Q: What does DFT-PBE give for a (101)-oriented surface of ZnIn2 in I4/mcm, No. 140 (10.9 Å film)?
A: The avg. NN distance r_NN is 2.875 Å, the slab thickness d between the centres of the outermost atoms is 9.532 Å and the minimum interatomic distance is 2.658 Å.

Q: What does DFT-PBE give for a (11-20)-oriented surface of Li2NbBiO6 in R-3, No. 148 (5.3 Å film)?
A: The avg. NN distance r_NN is 1.954 Å, the slab thickness d between the centres of the outermost atoms is 4.761 Å and the minimum interatomic distance is 1.770 Å.

Task: estimate the DFT-PBE result for a (001)-oriented surface of alpha-cristobalite SiO2 in P41212, No. 92 (8.9 Å film).
Answer: avg. NN distance r_NN 1.596 Å, slab thickness d between the centres of the outermost atoms 8.084 Å and minimum interatomic distance 1.523 Å

Task: estimate the DFT-r2SCAN result for a (001)-oriented surface of AgCu6 in C2/m, No. 12 (11.5 Å film).
Answer: avg. NN distance r_NN 2.496 Å, slab thickness d between the centres of the outermost atoms 10.53 Å and minimum interatomic distance 2.455 Å

Task: estimate the DFT-PBE result for a (100)-oriented surface of HfZrN in Pmn21, No. 31 (6.6 Å film).
Answer: avg. NN distance r_NN 2.135 Å, slab thickness d between the centres of the outermost atoms 4.762 Å and minimum interatomic distance 2.042 Å

Task: estimate the DFT-PBEsol result for a (010)-oriented surface of TiPtSi in Pnma, No. 62 (3.8 Å film).
Answer: avg. NN distance r_NN 2.494 Å, slab thickness d between the centres of the outermost atoms 2.441 Å and minimum interatomic distance 2.465 Å

Task: estimate the PBE+D3(BJ) result for a free-standing 2D crystal of TlGaGe2Te2 in R3m, No. 160 (2 layers).
Answer: avg. NN distance r_NN 2.613 Å, thickness between the outermost atoms 20.59 Å and average layer spacing d_avg 11.87 Å

Q: What does DFT-PBE give for a (100)-oriented surface of GaAl5As6 in C2/m, No. 12 (13.4 Å film)?
A: The avg. NN distance r_NN is 2.587 Å, the slab thickness d between the centres of the outermost atoms is 11.97 Å and the minimum interatomic distance is 2.498 Å.

Task: estimate the PBE+D3(BJ) result for a free-standing 2D crystal of 1T-PtSe2 (5 layers).
Answer: avg. NN distance r_NN 2.523 Å, thickness between the outermost atoms 22.07 Å and average layer spacing d_avg 4.867 Å

Q: What does rev-vdW-DF2 give for a sheet of orthorhombic Sb2Se3 in Pnma (1 layer)?
A: The avg. NN distance r_NN is 2.729 Å, the thickness between the outermost atoms is 6.328 Å, the lattice constant a is 4.013 Å and the length of lattice vector b is 9.753 Å.

Q: What does DFT-PBE give for a (010)-oriented surface of ordered NiGe0.5Si0.5 in Pmc21, No. 26 (5.7 Å film)?
A: The avg. NN distance r_NN is 2.286 Å, the slab thickness d between the centres of the outermost atoms is 4.290 Å and the minimum interatomic distance is 2.238 Å.

Q: What does DFT-PBE give for a (0001)-oriented surface of Mn3Sn in P63/mmc, No. 194 (6.5 Å film)?
A: The avg. NN distance r_NN is 2.579 Å, the slab thickness d between the centres of the outermost atoms is 4.887 Å and the minimum interatomic distance is 2.506 Å.

Task: estimate the DFT-PBEsol result for a (11-20)-oriented surface of 4H-ZnS (9.5 Å film).
Answer: avg. NN distance r_NN 2.274 Å, slab thickness d between the centres of the outermost atoms 7.866 Å and minimum interatomic distance 2.231 Å

Task: estimate the DFT-PBE result for a (010)-oriented surface of H-LaBO3 in P21/m, No. 11 (7.7 Å film).
Answer: avg. NN distance r_NN 1.572 Å, slab thickness d between the centres of the outermost atoms 7.084 Å and minimum interatomic distance 1.366 Å

Q: What does rev-vdW-DF2 give for a free-standing 2D crystal of SnPb3O4 in I4mm, No. 107 (1 layer)?
A: The avg. NN distance r_NN is 2.272 Å, the thickness between the outermost atoms is 2.487 Å and the lattice constant a is 5.573 Å.

Q: What does DFT-PBEsol give for a (110)-oriented surface of Li4SrN2 in I41/amd, No. 141 (5.4 Å film)?
A: The avg. NN distance r_NN is 1.969 Å, the slab thickness d between the centres of the outermost atoms is 5.257 Å and the minimum interatomic distance is 1.815 Å.

Q: What does DFT-PBE give for a (100)-oriented surface of D022-TiGa3 (3.8 Å film)?
A: The avg. NN distance r_NN is 2.645 Å, the slab thickness d between the centres of the outermost atoms is 2.142 Å and the minimum interatomic distance is 2.615 Å.

Task: estimate the rev-vdW-DF2 result for a sheet of SnGeSeTe in Pmc21 (3 layers).
Answer: avg. NN distance r_NN 2.721 Å, thickness between the outermost atoms 14.31 Å and average layer spacing d_avg 5.689 Å

Q: What does DFT-PBEsol give for a (100)-oriented surface of RuVO4 in Cmmm, No. 65 (9.8 Å film)?
A: The avg. NN distance r_NN is 1.879 Å, the slab thickness d between the centres of the outermost atoms is 8.927 Å and the minimum interatomic distance is 1.775 Å.

Task: estimate the DFT-PBE result for the (001) surface of CuNi3Sn2 in Immm (12.8 Å film).
Answer: avg. NN distance r_NN 2.545 Å, slab thickness d between the centres of the outermost atoms 10.52 Å and minimum interatomic distance 2.468 Å

Task: estimate the DFT-PBE result for a (001)-oriented surface of marcasite FeS2 (8.5 Å film) (remark: doubtful).
Answer: avg. NN distance r_NN 2.162 Å, slab thickness d between the centres of the outermost atoms 6.880 Å and minimum interatomic distance 2.092 Å

Task: estimate the DFT (LDA) result for a (001) thin film of NiCu (about 8 Å thick ({311} on the underlying cubic axes), with Fe for the outermost Cu).
Answer: avg. NN distance r_NN 2.359 Å, thickness between the outermost atoms 7.021 Å and nearest-neighbor distance between a substituted site and the rest of the film 2.339 Å

Task: estimate the DFT-PBEsol result for a (11-20)-oriented surface of InAlCO in P3m1, No. 156 (8.5 Å film).
Answer: avg. NN distance r_NN 1.940 Å, slab thickness d between the centres of the outermost atoms 7.234 Å and minimum interatomic distance 1.781 Å

Q: What does DFT-PBE give for the (100) surface of Sc3GaN4 in I4/mmm (11.2 Å film)?
A: The avg. NN distance r_NN is 2.173 Å, the slab thickness d between the centres of the outermost atoms is 8.934 Å and the minimum interatomic distance is 2.112 Å.

Task: estimate the DFT-PBE result for a (110)-oriented surface of WMoN in Imma, No. 74 (6.0 Å film).
Answer: avg. NN distance r_NN 2.011 Å, slab thickness d between the centres of the outermost atoms 4.932 Å and minimum interatomic distance 1.922 Å

Q: What does DFT-PBE give for a (100) thin film of TaTiSi2 (about 7 Å thick (on the ordered crystal's own axes), with Zr for the outermost Ti)?
A: The avg. NN distance r_NN is 2.607 Å, the thickness between the outermost atoms is 5.758 Å and the nearest-neighbor distance between a substituted site and the rest of the film is 2.668 Å.

Task: estimate the DFT-r2SCAN result for a (0001)-oriented surface of rhombohedral Sb (7.4 Å film).
Answer: avg. NN distance r_NN 2.930 Å, slab thickness d between the centres of the outermost atoms 5.400 Å and minimum interatomic distance 2.930 Å

Task: estimate the DFT-r2SCAN result for a (11-20)-oriented surface of InGa2AlSb4 in R3m, No. 160 (8.8 Å film).
Answer: avg. NN distance r_NN 2.670 Å, slab thickness d between the centres of the outermost atoms 7.685 Å and minimum interatomic distance 2.632 Å

Task: estimate the PBE+D3(BJ) result for a free-standing 2D crystal of SiS2 in P21/c, No. 14 (3 layers).
Answer: avg. NN distance r_NN 2.139 Å, thickness between the outermost atoms 15.23 Å and average layer spacing d_avg 6.041 Å

Q: What does DFT (LDA) give for a (001)-oriented surface of LiAg2 in P2/m, No. 10 (20.2 Å film)?
A: The avg. NN distance r_NN is 2.686 Å, the slab thickness d between the centres of the outermost atoms is 19.07 Å and the minimum interatomic distance is 2.548 Å.

Task: estimate the DFT-PBEsol result for the (11-20) surface of MgCdTe2 in R3m (9.2 Å film).
Answer: avg. NN distance r_NN 2.749 Å, slab thickness d between the centres of the outermost atoms 7.344 Å and minimum interatomic distance 2.739 Å

Q: What does DFT-PBE give for the (010) surface of orthorhombic Sr2Si in Pnma (5.2 Å film)?
A: The avg. NN distance r_NN is 3.076 Å, the slab thickness d between the centres of the outermost atoms is 2.837 Å and the minimum interatomic distance is 3.076 Å.